DFT results

transition-state theory on optB88-vdW//r2SCAN+rVV10 gives the reaction Ru(PhEt)(Et-chd) → Ru(PhEt)* + Et-chd (Ru(PhEt)(Et-chd) = (1-ethyl-1,4-cyclohexadiene)(ethylbenzene)ruthenium) on OH/NH-covered β-Si₃N₄(0001), with 6.0 OH nm⁻² and 6.0 NH nm⁻² (1.50 nm² supercell, gas pressure 10 Pa) (remark: r2SCAN+rVV10 missed its lab check on sticking probabilities; a lower path may exist; from a constrained structure, not a true saddle; the slab has a lower form; with estimated vibrations) a log10(k/s⁻¹) from the adsorbed state at 250 °C of -14.4. optB88-vdW//rev-vdW-DF2 predicts that the decomposition of surface-bound MoOI to surface-bound MoI and oxygen adatom on Mo(111) (remark: the same calculation in rev-vdW-DF2 missed its lab check) has an activation energy (Ea) relative to the adsorbed reactant state of 0.84 eV. r2SCAN+SOC + Boltzmann transport with a constant relaxation time gives Sc₃PbB [Pm3̄m] (at the r2SCAN equilibrium geometry) (remark: the same calculation in r2SCAN missed its lab check on Hall coefficients for a constant mean free path; the mean Hall coefficient's sign depends on the scattering that is assumed) an ordinary Hall coefficient for ωcτ ≪ 1 at 295 K (RH < 0 for electrons) of -23.6 ×10⁻¹⁰ m³/C. unimolecular rate theory on ωB97M-V//PBE0-D3(BJ) predicts that gaseous WBr4 (at 10 Pa with 100 Pa N₂ as the bath gas) (remark: this method missed its lab check on main-group rates) has a log10(k_max / s⁻¹) for total one-step unimolecular decomposition at 100 °C, with k_max an upper bound of -24.5, a log10(k_max / s⁻¹) for total one-step unimolecular decomposition at 200 °C, with k_max an upper bound of -16.1, a log10(k_max / s⁻¹) for total one-step unimolecular decomposition at 300 °C, with k_max an upper bound of -10.9, a log10(k_max / s⁻¹) for total one-step unimolecular decomposition at 400 °C, with k_max an upper bound of -7.4 and a lower-limit temperature for total one-step unimolecular decomposition at 0.01 s⁻¹ of 660 °C.